Within r2SCAN, the 99Ru Mössbauer parameters of AgRu5Sc6 (space group Immm, #71) is found to have a site-averaged isomer shift δ_IS (rel. to Ru metal) of -0.12 mm/s.

Within r2SCAN, the 99Ru Mössbauer parameters of Al4AuRu3 (space group Pmmm, #47) is found to have a site-averaged isomer shift δ_IS (rel. to Ru metal) of -0.49 mm/s.

Within r2SCAN, the 99Ru Mössbauer parameters of IrRu2Ni2 (space group P21/m, #11) is found to have a site-averaged isomer shift δ_IS (rel. to Ru metal) of -0.03 mm/s.

The 99Ru Mössbauer parameters of Ru3VTa2 (space group Pmma, #51) was studied in r2SCAN, where its site-averaged isomer shift δ_IS (rel. to Ru metal) equals 0.03 mm/s.

The 99Ru Mössbauer parameters of AlRu5Sc6 (space group Immm, #71) was studied in r2SCAN, where its site-averaged isomer shift δ_IS (rel. to Ru metal) equals -0.10 mm/s.

The 99Ru Mössbauer parameters of Ga5Ru6Ti (space group Cmmm, #65) was studied in r2SCAN, where its site-averaged isomer shift δ_IS (rel. to Ru metal) equals -0.51 mm/s.

Within r2SCAN, the 99Ru Mössbauer parameters of SnRu5Sc4 (space group P4/mmm, #123) is found to have a site-averaged isomer shift δ_IS (rel. to Ru metal) of -0.27 mm/s.

The 99Ru Mössbauer spectrum of Ti3Ru2 (space group P4/mmm) was studied in r2SCAN, where its site-averaged isomer shift δ_IS (rel. to Ru metal) equals 0.04 mm/s.

The 99Ru Mössbauer parameters of Al2Ru3Sc2 (space group C2/m, #12) was studied in r2SCAN, where its site-averaged isomer shift δ_IS (rel. to Ru metal) equals -0.20 mm/s.

Within r2SCAN, the 99Ru Mössbauer parameters of ordered Zr0.25Ti0.75Ru (space group Pmmm, #47) is found to have a site-averaged isomer shift δ_IS (rel. to Ru metal) of 0.00 mm/s.

Within r2SCAN, the 99Ru Mössbauer parameters of Ru3ZrSc2 (space group P4/mmm, #123) is found to have a site-averaged isomer shift δ_IS (rel. to Ru metal) of -0.10 mm/s.

Within r2SCAN, the 99Ru Mössbauer parameters of Ru4Fe2La3 (space group P-1, #2) is found to have a site-averaged isomer shift δ_IS (rel. to Ru metal) of 0.02 mm/s.

The 99Ru Mössbauer parameters of Ru5FeTa2B2 (space group P4/mbm, #127) was studied in r2SCAN, where its site-averaged isomer shift δ_IS (rel. to Ru metal) equals -0.14 mm/s.

The 99Ru Mössbauer parameters of Ru3Ti2As2 (space group R3m, #160) was studied in r2SCAN, where its site-averaged isomer shift δ_IS (rel. to Ru metal) equals -0.47 mm/s.

Within r2SCAN, the 99Ru Mössbauer parameters of Ru19Y5P12 (space group P-62m, #189) is found to have a site-averaged isomer shift δ_IS (rel. to Ru metal) of -0.39 mm/s.

Within r2SCAN, the 99Ru Mössbauer parameters of Ru7Mo (space group P-6m2, #187) is found to have a site-averaged isomer shift δ_IS (rel. to Ru metal) of 0.04 mm/s.

Within r2SCAN, the 99Ru Mössbauer spectrum of HfRu5Ga4 (space group P4/mmm) is found to have a site-averaged isomer shift δ_IS (rel. to Ru metal) of -0.50 mm/s.

Within r2SCAN, the 99Ru Mössbauer parameters of Ru4Nb3Hf (space group Pmmm, #47) is found to have a site-averaged isomer shift δ_IS (rel. to Ru metal) of 0.00 mm/s.

Within r2SCAN, the 99Ru Mössbauer spectrum of Hf2ZrRu3 (space group P4/mmm) is found to have a site-averaged isomer shift δ_IS (rel. to Ru metal) of -0.08 mm/s.

The 99Ru Mössbauer parameters of Ru4Sr4O11 (space group P1, #1) was studied in r2SCAN, where its site-averaged isomer shift δ_IS (rel. to Ru metal) equals -0.37 mm/s.

Within r2SCAN, the 99Ru Mössbauer parameters of ordered Hf0.5Zr2.5Ru2 (space group P4/mmm, #123) is found to have a site-averaged isomer shift δ_IS (rel. to Ru metal) of -0.05 mm/s.

Within r2SCAN, the 99Ru Mössbauer parameters of Ba2Ru3O10H (space group P212121, #19) is found to have a site-averaged isomer shift δ_IS (rel. to Ru metal) of 0.04 mm/s.

The 99Ru Mössbauer spectrum of Zr4Ru3Zn (space group Pmmm) was studied in r2SCAN, where its site-averaged isomer shift δ_IS (rel. to Ru metal) equals 0.01 mm/s.

Within r2SCAN, the 99Ru Mössbauer parameters of Pt3Ru4Ni2 (space group C2/m, #12) is found to have a site-averaged isomer shift δ_IS (rel. to Ru metal) of -0.08 mm/s.

Within r2SCAN, the 99Ru Mössbauer spectrum of Ta6CrRu5 (space group Cmmm) is found to have a site-averaged isomer shift δ_IS (rel. to Ru metal) of 0.00 mm/s.

Within r2SCAN, the 99Ru Mössbauer spectrum of Ta2Ru3Si2 (space group R3m) is found to have a site-averaged isomer shift δ_IS (rel. to Ru metal) of -0.22 mm/s.

The 99Ru Mössbauer parameters of Ru3CrTi4 (space group P4/mmm, #123) was studied in r2SCAN, where its site-averaged isomer shift δ_IS (rel. to Ru metal) equals 0.05 mm/s.